DFT results

V5Pt4Ni (P4/mmm, #123), (1 0 1) face, 5.3 Å thick film
functional: BEEF-vdW
remark: doubtful: it includes the strain energy of another functional's geometry
surface energy: 2.24 J m⁻²

Ga6AlAs6Sb (R3m, #160), neutral arsenic monovacancy (site 5 of 6), pure-element reservoirs, 42-atom supercell
functional: DFT (PBEsol)
E_form: 3.09 eV

CdZn2S2Se (P63mc), (10-10) surface, 6.8 Å film
functional: DFT (r2SCAN)
surface energy: 0.38 J m⁻²

reidite (ZrSiO4), germanium dopant on a silicon site, sublattice concentration 1/8
functional: hybrid DFT (HSE06)
a-axis length: 4.746 Å
lattice constant c: 10.50 Å
average distance from the impurity site to the 4 nearest atoms: 1.750 Å
volume change per atom: 0.823 %

Nb2WMo (P4/mmm), neutral W-on-Mo antisite, 32-atom cell
functional: HISS
DOS within ~0.4 eV of E_F: 0.636 states/eV per atom

Rh7Ga (Fm-3m, #225), silicon dopant on a gallium site, sublattice concentration 1/4
functional: rev-vdW-DF2
remark: doubtful: it includes the strain energy of another functional's geometry
substitution energy E_sub: -0.09 eV

YPdZnGe2 (I-4m2), neutral Zn vacancy, 25-atom cell, from the pure elements
functional: r2SCAN+D3(BJ)
remark: doubtful: it includes the strain energy of another functional's geometry
E_form: 0.44 eV

Sr5Au2Ga (Fmmm), neutral Sr vacancy (9-fold site), 32-atom cell, from the pure elements
functional: PET-OMat-S (machine-learned potential)
E_form: 1.21 eV